Calculated properties

Crystal & Space group & Method & Result \\
\hline
BiMg$_2$IrO$_8$ & Cmmm & r²SCAN & rms atomic displacement of bismuth per Cartesian direction at 0 K 0.029 angstrom; rms atomic displacement of magnesium per Cartesian direction at 0 K 0.051 angstrom; rms atomic displacement of iridium per Cartesian direction at 0 K 0.026 angstrom; rms atomic displacement of oxygen per Cartesian direction at 0 K 0.056 angstrom \\
Er$_4$Rh$_7$Sb$_6$ & Im$\bar{3}$m & r²SCAN & rms atomic displacement of erbium per Cartesian direction at 0 K 0.035 angstrom; rms atomic displacement of rhodium per Cartesian direction at 0 K 0.038 angstrom; rms atomic displacement of antimony per Cartesian direction at 0 K 0.033 angstrom \\